Relaxed structures from a DFT study of interstitial O near the interface of orthorhombic Hf0.5Zr0.5O2(100) on amorphous SiO2

They can include metastable forms and reference structures, such as a clean host or a free molecule. Learned potentials proposed many of the starting structures, and made any amorphous part.

A periodic cell (Hf25O175Si37Zr25, charge +2), relaxed in r2SCAN:
262
Lattice="11.3069 0 0 0.0483 11.343 0 0 0 25.8547" pbc="T T T"
O 11.036 10.296 0.006
O 6.713 1.23 0.124
O 2.907 6.013 0.102
O 9.306 1.892 0.281
O 5.108 4.371 0.267
O 0.385 6.817 0.337
O 4.92 7.751 0.263
O 7.252 8.922 0.309
O 2.282 10.861 0.321
Zr 9.232 4.151 0.945
Zr 2.176 1.799 0.95
Hf 1.209 5.06 1.054
Hf 3.532 9.35 1.102
Hf 6.117 3.03 1.244
Zr 11.302 8.649 1.182
Zr 6.751 10.835 1.232
O 4.205 2.267 1.345
Zr 4.666 5.943 1.316
Hf 8.255 7.435 1.389
Hf 10.375 0.596 1.457
O 3.963 0.923 1.684
O 11 3.66 1.807
O 8.692 10.795 1.766
O 6.633 6.251 1.857
O 1.874 8.425 1.875
O 7.771 3.389 2.429
O 0.882 1.038 2.46
O 2.009 3.343 2.499
O 3.08 5.558 2.538
O 9.94 7.949 2.548
O 5.395 10.077 2.472
O 8.938 5.639 2.575
O 6.326 1.201 2.691
O 4.173 7.889 2.68
O 10.985 10.235 2.685
O 5.296 4.177 2.923
O 0.686 6.124 2.939
O 3.001 10.591 3.034
O 9.753 1.637 3.114
O 7.535 8.561 3.057
Zr 4.632 0.451 3.748
Zr 0.236 2.851 3.657
Zr 7.104 5.166 3.652
Zr 2.428 7.334 3.654
Zr 9.23 9.678 3.749
Hf 7.909 1.824 4.014
Hf 3.439 4.077 3.965
Hf 10.305 6.324 4.027
Hf 5.685 8.561 3.989
Hf 1.23 10.857 3.994
O 3.526 1.99 4.379
O 10.334 4.252 4.512
O 5.825 6.525 4.481
O 1.22 8.784 4.487
O 8.019 11.107 4.482
O 0.51 1.27 5.035
O 7.277 3.562 5.04
O 2.774 5.791 5.071
O 9.576 8.091 5.076
O 5.071 10.299 5.082
O 1.696 3.541 5.231
O 8.48 5.832 5.229
O 6.156 1.28 5.334
O 3.933 8.067 5.277
O 10.71 10.385 5.275
O 9.147 2.006 5.741
O 4.676 4.231 5.69
O 0.211 6.528 5.715
O 6.975 8.814 5.703
O 2.517 11.09 5.675
Zr 2.313 1.802 6.292
Zr 9.102 4.075 6.313
Zr 4.578 6.325 6.291
Zr 0.063 8.631 6.297
Zr 6.861 10.889 6.331
Hf 10.366 0.642 6.625
Hf 8.125 7.42 6.62
Hf 3.649 9.668 6.646
Hf 5.848 2.885 6.669
Hf 1.366 5.122 6.651
O 6.434 6.225 7.109
O 1.922 8.567 7.131
O 4.141 1.727 7.176
O 10.952 3.964 7.152
O 8.693 10.825 7.158
O 0.842 1.126 7.599
O 7.621 3.43 7.719
O 3.136 5.657 7.677
O 9.895 7.951 7.657
O 5.41 10.228 7.695
O 11.037 10.224 7.838
O 1.996 3.391 7.941
O 8.785 5.684 7.853
O 4.276 7.976 7.879
O 6.531 1.155 7.982
O 0.753 6.257 8.34
O 7.515 8.565 8.347
O 9.766 1.753 8.416
O 5.232 3.958 8.412
O 3.063 10.819 8.372
Zr 6.944 5.218 8.931
Zr 2.5 7.424 8.891
Zr 9.219 9.746 8.909
Zr 4.754 0.638 8.99
Zr 0.182 2.893 8.967
Hf 10.219 6.422 9.196
Hf 1.221 10.838 9.158
Hf 5.697 8.708 9.313
Hf 7.934 1.931 9.366
Hf 3.424 4.035 9.363
O 5.7 6.616 9.688
O 1.211 8.774 9.657
O 10.314 4.363 9.825
O 3.528 1.971 9.987
O 8.269 11.275 9.96
O 0.619 1.223 10.124
O 9.611 8.163 10.245
O 2.733 5.825 10.26
O 5.125 10.462 10.306
O 7.304 3.706 10.42
O 8.418 5.982 10.412
O 10.714 10.392 10.377
O 6.188 1.458 10.645
O 1.607 3.549 10.634
O 3.888 8.206 10.553
O 11.33 6.566 11.024
O 7.024 8.958 10.959
O 9.171 2.211 11.147
O 4.667 4.301 11.056
O 2.26 10.852 11.115
Zr 2.186 1.563 11.536
Zr 9.043 4.288 11.517
Zr 4.462 6.404 11.465
Zr 0.135 8.688 11.463
Hf 10.027 0.435 11.689
Zr 6.754 10.977 11.716
Hf 8.253 7.561 11.84
Hf 1.24 5.272 11.864
Hf 5.909 3.055 12.142
O 6.396 6.398 12.165
O 1.868 8.255 12.279
Hf 3.408 9.548 12.282
O 10.88 4.007 12.515
O 0.286 1.494 12.635
O 8.49 11.127 12.599
O 3.01 5.828 12.849
O 9.893 8.201 12.89
O 3.492 0.975 12.967
O 8.79 5.828 13.009
O 10.991 10.335 12.956
O 5.192 10.393 13.134
O 6.1 1.277 13.165
O 7.457 3.833 13.242
O 4.626 7.772 13.184
O 1.906 3.293 13.276
Si 0.29 2.892 13.429
O 7.291 8.332 13.526
O 4.536 3.429 13.592
Si 6.112 7.266 13.58
Si 4.808 0.513 13.82
O 0.801 5.886 13.782
Si 10.336 9.292 14.037
O 2.68 9.863 14.133
Si 7.827 5.174 14.172
Si 2.282 6.139 14.345
Si 3.166 3.516 14.409
O 6.509 6.064 14.631
O 0.31 8.715 14.818
O 11.037 2.725 14.878
O 9.199 9.613 15.133
O 2.888 4.897 15.191
O 2.551 7.463 15.204
Si 1.876 8.94 15.184
O 4.748 0.669 15.44
O 2.856 2.349 15.486
O 8.702 4.983 15.504
O 0.35 0.305 15.942
Si 11.064 1.783 16.194
Si 4.086 1.831 16.402
O 9.512 7.361 16.448
O 9.51 1.598 16.583
O 5.047 3.145 16.564
Si 9.211 8.952 16.635
Si 9.414 5.775 16.745
O 1.797 9.59 16.681
O 10.813 5.024 17.062
Si 0.543 10.521 17.126
O 0.559 2.638 17.305
O 7.49 3.063 17.352
O 7.792 9.164 17.429
O 10.461 9.691 17.381
Si 6.03 3.567 17.784
O 3.643 1.402 17.905
Si 8.71 2.165 17.864
Si 11.099 3.813 18.119
O 8.628 5.571 18.124
O 6.083 5.144 18.172
O 0.78 0.034 18.471
O 8.125 0.903 18.668
O 9.752 3.092 18.706
Si 7.094 8.927 18.905
Si 7.327 5.81 19.015
O 5.548 2.728 19.081
O 5.489 9.122 19.207
O 0.698 4.331 19.326
O 7.289 7.383 19.286
Si 4.22 1.856 19.373
O 1.292 6.924 19.66
O 7.852 9.932 19.921
Si 8.471 0.053 19.99
O 0.597 9.404 20.034
Si 0.332 10.977 19.955
O 4.633 0.539 20.189
O 10.095 11.273 20.178
Si 1.173 5.46 20.344
O 3.275 2.694 20.411
O 7.471 5.072 20.44
O 3.116 8.733 20.419
Si 1.574 8.256 20.544
Si 4.718 8.831 20.624
O 2.636 5.146 20.931
O 1.071 0.472 21.078
O 7.927 0.892 21.236
O 5.08 4.388 21.248
Si 3.563 3.945 21.432
O 5.26 7.487 21.359
O 0.177 5.55 21.628
Si 6.592 4.638 21.717
O 5.057 9.959 21.749
Si 4.665 0.181 21.77
O 1.083 7.97 22.072
O 7.219 3.273 22.293
Si 7.225 1.674 22.416
O 3.251 0.43 22.479
Si 1.666 0.664 22.543
O 5.729 1.087 22.585
Si 0.464 6.646 22.787
O 6.53 5.796 22.859
Si 5.517 7.061 22.898
O 3.336 3.698 23.034
O 1.345 2.14 23.153
O 4.118 6.741 23.636
O 1.108 10.933 23.617
O 10.433 6.8 23.675
O 8.119 1.395 23.754
O 1.63 6.215 23.813
O 6.207 8.248 23.794
Si 2.454 2.879 24.108
Si 2.834 6.95 24.609
O 3.227 1.708 24.936
Si 7.974 1.962 25.224
O 2.626 8.462 25.177
Si 0.99 11.086 25.2
Si 10.251 6.473 25.259
Si 5.887 8.742 25.278
O 1.879 3.595 25.505
O 10.779 4.837 25.539
O 7.576 3.503 25.566
O 5.193 10.175 25.643
O 0.484 1.235 25.734
O 8.72 5.918 25.83
O 9.717 8.014 25.845

A periodic cell (Hf25O175Si37Zr25, charge +2), relaxed in r2SCAN:
262
Lattice="11.3069 0 0 0.0483 11.343 0 0 0 25.8547" pbc="T T T"
O 9.872 7.873 0.03
O 10.988 5.44 0.115
O 2.792 5.953 0.109
O 11.023 10.363 0.053
O 6.93 1.062 0.175
O 4.789 7.716 0.242
O 9.426 2.001 0.255
O 7.257 8.791 0.262
O 2.343 10.732 0.301
O 4.878 4.12 0.417
Zr 2.455 1.738 0.838
O 4.536 1.09 1.022
Zr 9.185 4.145 1.022
Zr 0.144 8.68 1.161
Hf 5.982 2.788 1.328
Hf 1.363 4.91 1.256
Zr 4.667 5.878 1.265
Zr 6.88 10.732 1.289
Hf 10.505 0.652 1.436
Hf 8.272 7.393 1.417
Hf 3.688 9.516 1.358
O 10.987 3.619 1.796
O 6.617 6.228 1.824
O 2.013 8.411 1.824
O 8.817 10.772 1.774
O 4.131 1.881 2.197
O 7.765 3.341 2.408
O 0.988 1.067 2.456
O 2.037 3.377 2.529
O 3.138 5.553 2.549
O 9.989 7.95 2.523
O 5.432 10.091 2.533
O 8.933 5.638 2.555
O 4.241 7.908 2.742
O 11.117 10.235 2.658
O 6.47 1.091 2.764
O 0.709 6.217 2.814
O 5.342 4.116 2.988
O 7.571 8.605 2.986
O 3.102 10.755 2.982
O 9.822 1.612 3.138
Zr 0.279 2.824 3.668
Zr 7.098 5.122 3.666
Zr 2.494 7.351 3.68
Zr 9.344 9.697 3.716
Zr 4.726 0.514 3.832
Hf 8.002 1.798 4.049
Hf 3.504 4.073 4.044
Hf 10.341 6.342 4.018
Hf 5.757 8.56 4.044
Hf 1.304 10.91 4.001
O 10.398 4.273 4.485
O 5.888 6.52 4.49
O 1.328 8.822 4.464
O 8.114 11.08 4.519
O 3.609 2.023 4.556
O 7.341 3.549 5.047
O 0.571 1.276 5.051
O 2.836 5.796 5.071
O 9.637 8.098 5.055
O 5.13 10.301 5.116
O 8.54 5.833 5.214
O 1.739 3.549 5.255
O 3.998 8.067 5.301
O 10.792 10.39 5.256
O 6.224 1.269 5.367
O 0.299 6.541 5.649
O 4.749 4.252 5.727
O 7.039 8.798 5.705
O 2.591 11.097 5.674
O 9.227 2.013 5.756
Zr 2.368 1.813 6.349
Zr 9.152 4.082 6.323
Zr 4.633 6.336 6.338
Zr 0.128 8.638 6.294
Zr 6.926 10.868 6.367
Hf 8.189 7.409 6.635
Hf 10.419 0.63 6.653
Hf 5.9 2.879 6.713
Hf 1.406 5.126 6.67
Hf 3.702 9.672 6.673
O 6.494 6.221 7.117
O 1.974 8.56 7.128
O 4.197 1.733 7.234
O 10.999 3.97 7.154
O 8.756 10.818 7.178
O 0.885 1.11 7.613
O 9.965 7.936 7.645
O 7.676 3.425 7.725
O 3.18 5.653 7.681
O 5.468 10.217 7.714
O 11.09 10.209 7.838
O 8.837 5.678 7.856
O 4.326 7.968 7.889
O 6.592 1.143 8.001
O 2.039 3.387 7.959
O 0.791 6.251 8.332
O 7.573 8.552 8.339
O 9.818 1.744 8.424
O 5.281 3.953 8.432
O 3.113 10.813 8.385
Zr 2.552 7.417 8.917
Zr 9.276 9.72 8.931
Zr 4.815 0.628 9.026
Zr 0.229 2.878 8.992
Zr 6.995 5.211 8.957
Hf 10.267 6.406 9.217
Hf 1.27 10.807 9.182
Hf 5.751 8.691 9.339
Hf 7.992 1.914 9.392
Hf 3.47 4.013 9.401
O 5.743 6.596 9.693
O 1.243 8.745 9.654
O 10.351 4.342 9.834
O 3.582 1.955 10.027
O 8.342 11.262 9.983
O 0.68 1.204 10.12
O 2.767 5.807 10.269
O 9.655 8.14 10.251
O 5.181 10.445 10.311
O 7.345 3.686 10.425
O 8.459 5.965 10.426
O 10.766 10.367 10.389
O 3.936 8.19 10.551
O 6.239 1.434 10.656
O 1.65 3.527 10.657
O 0.056 6.531 11.036
O 7.081 8.943 10.953
O 4.709 4.291 11.069
O 2.284 10.812 11.138
O 9.214 2.191 11.163
Zr 9.075 4.268 11.537
Zr 4.485 6.399 11.483
Zr 0.193 8.655 11.489
Zr 2.219 1.524 11.561
Hf 10.041 0.39 11.704
Zr 6.782 10.94 11.74
Hf 1.269 5.246 11.897
Hf 8.284 7.548 11.872
Hf 5.93 3.023 12.153
O 6.42 6.392 12.168
O 1.897 8.206 12.295
Hf 3.406 9.511 12.364
O 10.903 3.972 12.534
O 0.315 1.457 12.617
O 8.511 11.101 12.627
O 3.051 5.781 12.869
O 9.936 8.171 12.904
O 3.511 0.906 12.991
O 8.807 5.796 13.028
O 11.02 10.312 12.977
O 6.119 1.247 13.173
O 7.47 3.805 13.243
O 4.648 7.753 13.198
O 5.239 10.353 13.152
O 1.913 3.24 13.31
Si 0.297 2.839 13.439
O 7.33 8.297 13.545
O 4.539 3.371 13.587
Si 6.14 7.252 13.591
Si 4.84 0.47 13.838
O 0.838 5.831 13.806
Si 10.376 9.262 14.058
Si 7.825 5.145 14.177
O 2.734 9.837 14.207
Si 3.183 3.465 14.429
Si 2.318 6.091 14.366
O 6.502 6.026 14.628
O 0.347 8.672 14.831
O 10.987 2.599 14.858
O 2.92 4.846 15.213
O 2.589 7.413 15.221
Si 1.911 8.89 15.215
O 9.236 9.584 15.154
O 4.795 0.635 15.456
O 2.877 2.29 15.501
O 8.682 4.935 15.517
O 0.332 0.197 15.974
Si 11.028 1.671 16.186
Si 4.119 1.792 16.41
O 9.504 7.311 16.427
O 5.058 3.127 16.548
O 9.481 1.492 16.609
Si 9.212 8.899 16.645
Si 9.415 5.73 16.739
O 1.809 9.498 16.728
O 10.811 4.957 17.017
Si 0.55 10.419 17.164
O 0.541 2.545 17.267
O 7.501 3.059 17.322
O 7.785 9.109 17.438
O 10.464 9.597 17.425
Si 6.045 3.576 17.753
O 3.7 1.364 17.92
Si 8.686 2.13 17.862
Si 11.102 3.741 18.064
O 6.112 5.158 18.122
O 8.666 5.558 18.147
O 0.864 11.247 18.518
O 8.029 0.927 18.701
O 9.754 3.048 18.683
Si 7.058 8.888 18.906
Si 7.342 5.791 19.008
O 5.56 2.778 19.073
O 0.75 4.26 19.23
O 5.441 9.043 19.2
O 7.293 7.357 19.322
Si 4.272 1.854 19.376
O 1.234 6.882 19.634
O 7.764 9.93 19.92
Si 8.409 0.038 19.988
Si 0.28 10.915 19.987
O 10.035 11.229 20.079
O 4.762 0.569 20.202
O 0.507 9.346 20.201
Si 1.136 5.394 20.272
O 3.285 2.666 20.397
O 7.451 5.02 20.42
O 3.049 8.68 20.417
Si 1.519 8.176 20.578
Si 4.654 8.781 20.614
O 2.574 5.106 20.931
O 0.952 0.467 21.105
O 5.029 4.421 21.234
O 7.937 0.844 21.284
Si 3.528 3.919 21.424
O 5.166 7.434 21.37
O 0.07 5.425 21.506
Si 6.554 4.603 21.688
O 4.99 9.918 21.727
Si 4.664 0.156 21.767
O 1.086 7.766 22.103
O 7.131 3.223 22.267
O 3.211 0.443 22.364
Si 7.211 1.631 22.449
Si 1.633 0.67 22.53
O 5.744 0.977 22.661
Si 0.394 6.436 22.724
O 6.526 5.765 22.835
Si 5.454 6.978 22.887
O 3.319 3.662 23.026
O 1.285 2.152 23.119
O 4.079 6.534 23.636
O 10.31 6.568 23.566
O 1.137 10.919 23.626
O 1.526 5.846 23.727
O 8.16 1.458 23.766
O 6.077 8.187 23.8
Si 2.414 2.842 24.091
Si 2.717 6.627 24.485
O 3.192 1.639 24.826
O 2.387 8.233 24.809
Si 10.014 6.443 25.13
O 0.976 8.101 25.184
Si 1.037 11.049 25.209
Si 8.04 1.96 25.263
Si 5.83 8.667 25.302
O 1.884 3.519 25.547
O 7.48 3.43 25.675
O 8.587 5.826 25.691
O 5.218 10.117 25.735
O 0.624 1.206 25.775

A periodic cell (Hf25O175Si37Zr25), relaxed in r2SCAN:
262
Lattice="11.3069 0 0 0.0483 11.343 0 0 0 25.8547" pbc="T T T"
O 2.822 6.077 0.079
O 11.211 10.299 0.107
O 6.756 1.108 0.177
O 0.376 6.799 0.247
O 4.689 7.818 0.234
O 9.338 1.926 0.302
O 7.156 8.824 0.281
O 4.874 4.212 0.442
O 2.542 11.103 0.585
Zr 2.428 1.891 0.96
Zr 9.11 4.153 0.967
Hf 1.077 4.995 0.967
Zr 0.074 8.598 1.17
Zr 4.607 5.967 1.273
Zr 6.873 10.743 1.286
Hf 10.542 0.625 1.4
Hf 5.902 2.84 1.371
Hf 8.242 7.443 1.395
Hf 3.607 9.514 1.351
O 8.828 10.755 1.718
O 4.274 1.647 1.831
O 10.922 3.721 1.846
O 6.558 6.277 1.845
O 1.923 8.494 1.992
O 7.694 3.366 2.436
O 0.968 1.13 2.501
O 2.026 3.464 2.476
O 9.948 7.961 2.545
O 5.374 10.144 2.472
O 3.208 5.636 2.64
O 8.88 5.663 2.591
O 11.081 10.264 2.704
O 6.528 1.066 2.754
O 4.214 7.955 2.76
O 0.706 6.175 2.921
O 7.522 8.705 2.992
O 9.812 1.641 3.113
O 5.307 4.046 3.05
O 3.074 10.729 3.113
Zr 0.271 2.883 3.641
Zr 4.678 0.593 3.688
Zr 7.061 5.155 3.661
Zr 2.45 7.366 3.69
Zr 9.313 9.736 3.716
Hf 7.999 1.852 4.024
Hf 3.442 4.116 4.022
Hf 10.316 6.348 4.018
Hf 5.71 8.625 4.027
Hf 1.268 10.931 4.022
O 3.51 2.03 4.484
O 10.341 4.282 4.521
O 5.858 6.567 4.509
O 1.281 8.842 4.547
O 8.115 11.133 4.536
O 0.526 1.322 5.067
O 7.325 3.599 5.073
O 2.788 5.834 5.138
O 9.602 8.134 5.066
O 5.095 10.378 5.076
O 8.493 5.873 5.239
O 6.189 1.338 5.337
O 1.695 3.592 5.257
O 3.974 8.112 5.322
O 10.746 10.425 5.291
O 4.705 4.285 5.739
O 0.223 6.559 5.715
O 6.997 8.851 5.719
O 9.188 2.05 5.78
O 2.495 11.124 5.756
Zr 2.331 1.844 6.322
Zr 9.128 4.125 6.316
Zr 4.604 6.372 6.327
Zr 0.102 8.67 6.298
Zr 6.884 10.937 6.317
Hf 10.39 0.671 6.64
Hf 8.159 7.458 6.618
Hf 3.678 9.72 6.65
Hf 5.883 2.923 6.684
Hf 1.383 5.168 6.681
O 6.462 6.268 7.136
O 4.169 1.773 7.21
O 10.974 4.006 7.182
O 1.952 8.597 7.165
O 8.71 10.864 7.195
O 0.85 1.165 7.629
O 7.649 3.473 7.745
O 3.164 5.693 7.722
O 9.921 7.987 7.667
O 5.439 10.27 7.694
O 8.811 5.725 7.869
O 4.304 8.018 7.907
O 11.062 10.253 7.854
O 6.564 1.195 7.994
O 2.019 3.428 7.968
O 5.261 3.994 8.444
O 0.772 6.3 8.364
O 7.544 8.591 8.363
O 3.095 10.855 8.412
O 9.79 1.787 8.45
Zr 6.969 5.262 8.946
Zr 2.529 7.472 8.916
Zr 9.243 9.774 8.918
Zr 4.78 0.68 8.995
Zr 0.203 2.922 8.983
Hf 10.236 6.464 9.213
Hf 1.244 10.861 9.172
Hf 5.729 8.744 9.323
Hf 7.959 1.97 9.378
Hf 3.447 4.08 9.382
O 5.716 6.646 9.713
O 1.226 8.803 9.679
O 10.33 4.396 9.848
O 3.558 2.009 10.019
O 8.308 11.315 9.998
O 0.664 1.251 10.132
O 2.747 5.864 10.292
O 9.632 8.197 10.268
O 5.179 10.503 10.292
O 7.324 3.743 10.442
O 8.434 6.021 10.434
O 10.738 10.423 10.395
O 3.916 8.248 10.582
O 6.212 1.498 10.654
O 1.625 3.583 10.664
O 7.048 8.99 10.978
O 4.685 4.34 11.079
O 0.029 6.587 11.051
O 9.188 2.245 11.174
O 2.276 10.867 11.154
Zr 2.207 1.584 11.547
Zr 9.065 4.322 11.529
Zr 4.477 6.449 11.487
Zr 0.168 8.711 11.486
Hf 10.017 0.449 11.7
Zr 6.77 11.001 11.715
Hf 1.254 5.304 11.89
Hf 8.267 7.604 11.874
Hf 5.926 3.084 12.138
O 6.413 6.428 12.187
O 1.864 8.265 12.324
Hf 3.385 9.554 12.348
O 10.888 4.028 12.548
O 0.298 1.512 12.624
O 8.495 11.147 12.632
O 3.031 5.838 12.874
O 9.92 8.228 12.922
O 3.498 0.997 12.999
O 8.804 5.85 13.032
O 11.007 10.375 12.986
O 5.21 10.415 13.133
O 6.111 1.305 13.167
O 4.641 7.79 13.222
O 1.908 3.299 13.313
O 7.467 3.852 13.259
Si 0.294 2.895 13.438
O 4.545 3.443 13.601
Si 6.133 7.29 13.605
O 7.322 8.335 13.57
Si 4.827 0.532 13.82
O 0.819 5.885 13.815
Si 10.369 9.322 14.06
Si 7.828 5.194 14.178
O 2.736 9.895 14.215
Si 3.181 3.53 14.421
Si 2.299 6.148 14.364
O 6.506 6.067 14.649
O 11.011 2.66 14.873
O 0.339 8.747 14.851
O 2.907 4.906 15.216
O 2.57 7.466 15.23
Si 1.909 8.951 15.216
O 9.238 9.64 15.173
O 4.797 0.694 15.445
O 2.884 2.362 15.508
O 8.703 4.996 15.517
O 0.369 0.257 15.996
Si 11.058 1.728 16.193
Si 4.132 1.853 16.398
O 9.546 7.365 16.449
O 5.082 3.181 16.549
O 9.51 1.537 16.616
Si 9.443 5.78 16.739
Si 9.243 8.953 16.659
O 1.825 9.55 16.74
O 10.836 5.003 17.032
Si 0.58 10.482 17.188
O 0.562 2.597 17.283
O 7.526 3.091 17.322
O 10.486 9.668 17.439
O 7.818 9.149 17.46
Si 6.072 3.617 17.753
O 3.719 1.421 17.909
Si 8.712 2.167 17.869
Si 11.12 3.788 18.082
O 6.143 5.198 18.13
O 8.691 5.599 18.143
O 0.899 11.313 18.544
O 8.073 0.958 18.712
O 9.77 3.093 18.691
Si 7.093 8.922 18.925
Si 7.376 5.825 19.018
O 5.596 2.808 19.068
O 5.473 9.057 19.194
O 0.757 4.281 19.265
O 7.341 7.391 19.343
Si 4.302 1.889 19.369
O 1.273 6.878 19.629
O 7.787 9.976 19.938
Si 8.458 0.074 20.005
Si 0.331 10.936 20.014
O 0.553 9.355 20.126
O 10.081 11.242 20.089
O 4.791 0.585 20.163
Si 1.152 5.41 20.314
O 3.332 2.7 20.397
O 7.494 5.034 20.415
O 3.079 8.686 20.407
Si 1.544 8.185 20.559
Si 4.683 8.792 20.612
O 2.595 5.112 20.957
O 0.984 0.423 21.189
O 5.078 4.449 21.232
O 8.02 0.901 21.297
Si 3.576 3.943 21.445
O 5.204 7.452 21.362
O 0.073 5.461 21.533
Si 4.713 0.181 21.735
Si 6.602 4.632 21.698
O 5.031 9.943 21.699
O 1.064 7.801 22.062
O 7.187 3.255 22.278
O 3.288 0.498 22.355
Si 7.259 1.662 22.463
Si 1.713 0.667 22.6
O 5.792 1.008 22.607
O 6.596 5.813 22.817
Si 0.398 6.484 22.752
Si 5.483 6.992 22.889
O 3.396 3.67 23.035
O 1.399 2.148 23.178
O 4.127 6.447 23.583
O 1.573 5.898 23.704
O 10.395 6.72 23.658
O 1.337 10.92 23.716
O 8.131 1.435 23.811
O 6.032 8.224 23.807
Si 2.518 2.869 24.145
O 2.552 8.351 24.3
Si 2.776 6.698 24.441
O 3.365 1.796 24.986
Si 7.956 1.942 25.309
Si 10.185 6.465 25.263
Si 5.748 8.752 25.295
Si 1.306 10.936 25.327
O 1.865 3.612 25.5
O 2.081 9.07 25.463
O 10.676 4.82 25.55
O 7.446 3.443 25.652
O 5.168 10.21 25.704
O 0.681 1.149 25.785
O 8.636 5.93 25.825
O 9.697 8.014 25.848
